Calculated properties

Sn<sub>6</sub>V<sub>6</sub>Y (P6/mmm, No. 191) by DFT-PBE → ΔE<sub>f</sub> -0.23 eV per atom
Al<sub>3</sub>AsPSb (P3m1, No. 156) by DFT-PBEsol → ΔE<sub>f</sub> -0.32 eV per atom